First-principles data

crystal  symmetry  system  method  remark  result
diamond cubic Si  Fd-3m  In on Si's site next to interstitial O, charge 0, spin 1/2, about Cs symmetry, nucleus: Si with 1 O at 1.64 Å and 3 Si at 2.33 to 2.35 Å, 3.18 Å from the atom with the most spin  DD-PBE0 on HSE06 geometries  -  spin density integrated over the atom's Voronoi cell 0.011 electrons
4H-SiC  P63mc  Ni on Si's site, 4H polytype, charge 0, spin 1, on the hexagonal site of Si, about Cs symmetry, nucleus: Si with 4 C at 1.88 to 1.89 Å, 3.1 Å from the atom with the most spin, mean of 2 alike  HSE  -  spin density integrated over the atom's Voronoi cell 0.013 electrons; s-orbital spin population in the atom's PAW sphere 0.002 electrons; p contribution to the site's PAW-sphere spin magnetisation 0.004 electrons; d-projected spin magnetization within the atom's PAW sphere 0.002 electrons
baddeleyite-type HfO2  -  point defect Fe_Hf, charge 0, spin 2, about C1 symmetry, nucleus: Fe with 6 O at 1.82 to 2.26 Å, part of the defect and with the most spin  r2SCAN on HSE06 geometries  the ground state is unsure  spin density integrated over the atom's Voronoi cell 3.546 electrons
β-Si3N4  #176  v_Si-v_N pair, charge +1, spin 1, on the N site with 3 Si at a mean 1.73 Å, about C1 symmetry, nucleus: Si with 4 N at 1.70 to 1.75 Å, 1.7 Å from the atom with the most spin  r2SCAN on HSE06 geometries  -  spin density integrated over the atom's Voronoi cell -0.003 electrons